{"compound": "aqueous [Ni(C4H13N3)(H2O)3]²⁺", "system": "octahedral, triplet, ligand bound by 3 amine N; ligand, in any protonation state: diethylenetriamine", "method": "ωB97M-V/SMD//B3LYP-D4 with 12 explicit outer waters", "summed IAO partial charge of the outer waters [e]": 0.36}
{"compound": "bare Ir(111)", "system": "ordered monolayer of the thiol C12H26S (R-SH → RS* + ½ H2, R = dodecyl), 3.93 molecules per nm², 1 per cell", "method": "rev-vdW-DF2", "remark": "this kind of calculation missed its lab check", "monolayer thickness (top atom of the uncoated surface to top atom of the molecules, excluding H) [Å]": 12.7}
{"compound": "atomic O adsorbed on bare CoSi2(111), ending in a Si-Co-Si trilayer", "system": "0.91 adsorbates per nm²", "method": "r²SCAN+rVV10", "remark": "a bond of the surface opens", "E_def(surface) [eV]": 0.51, "interaction energy between the deformed adsorbate and the deformed surface [eV]": -6.39, "adsorption energy contribution from nonlocal vdW correlation [eV]": -0.14, "zero-point vibrational energy difference upon adsorption [eV]": 0.08, "maximum harmonic frequency of the adsorbate [cm⁻¹]": 673}
{"compound": "Zn(OH)(H2O)2-OZn(OH)(H2O)2 + H2PO4⁻ reaction in water (Zn-O cleavage, cluster model of In, Ga, Zn or Sn oxide, e.g. IGZO, ITO)", "system": "3 additional explicit water molecules, 1 M etchant, pathway in which the metal first binds the incoming group", "method": "ωB97M-V/SMD//B3LYP-D4", "remark": "this method missed its lab check; the metal has fewer neighbors than in many solids, so may react far more easily than its film; the metal may hold too few waters; ωB97M-V's barriers on metals are below measured ones; forms with a further bridge, which can be much lower, were left out", "ΔG‡ at 25 °C (maximum rise in G from the reactants or any prior minimum) [kJ/mol]": 28.6, "log10 of the Eyring rate constant per bond (s⁻¹) at 25 °C and 1 M etchant": 7.8}
{"compound": "HF2⁻ attack on Si(OH)3-OH in aqueous solution with Si–O bond cleavage", "system": "1 further explicit water, etchant at 1 mol/L, associative path", "method": "ωB97M-V/SMD//B3LYP-D4", "remark": "this method missed its lab check; with so few waters the separated reactants lie too high, so the etchant seems too reactive", "gas-phase electronic energy component of the Gibbs free energy of activation at 25 °C [kJ/mol]": -104.1, "contribution of implicit solvation to the free energy of activation at 25 °C [kJ/mol]": 84.5, "zero-point correction to the Gibbs free energy barrier at 25 °C [kJ/mol]": 9.9, "thermal enthalpy term in the activation free energy at 25 °C [kJ/mol]": 0.9, "entropic component of the activation free energy (−TΔS, 25 °C) [kJ/mol]": 44.6}
{"compound": "the reaction CCHCHCCHCHC* → CCHCHCCHCC* + H* on Rh(211)", "method": "harmonic transition-state theory on rev-vdW-DF2", "remark": "this method missed its lab check on barriers", "log10 kf(200 °C) in s⁻¹": 2.0, "log10 kf(300 °C) in s⁻¹": 4.0, "log10 kf(400 °C) in s⁻¹": 5.4, "log10 of the reverse rate constant in s⁻¹ at 300 °C, per site at unit coverages": 7.9}
{"compound": "reaction Ru(Cp)* + O* → Ru(cyclo[CCHCHCHCH])* + OH* on Ru(10-11)", "method": "rev-vdW-DF2", "remark": "this method missed its lab check", "ΔE‡ from the separately adsorbed reactants [eV]": 1.59}
{"compound": "H-covered Ge(110)", "system": "reaction SnCl2(g) + H* → SnHCl2* (insertion in a surface bond) at a surface Ge atom, 1.36 nm² cell", "method": "RPBE//r²SCAN+rVV10", "remark": "not checked against measurements", "energy barrier measured from the adsorbed state [eV]": 1.64, "ETS relative to separated reactants [eV]": 1.63, "activation energy of the reverse reaction [eV]": 1.40}